According to ωB97X-D3(BJ), gaseous ScH(NEtMe)2 (name: bis(ethylmethylamido)hydridoscandium) has a distance from the scandium centre to a ligand hydrogen atom of 1.868 Å, a distance from the scandium centre to a ligand nitrogen atom of 1.981 Å, a H-Sc-N bond angle of 117 deg and a nitrogen–scandium–nitrogen angle of 125 deg.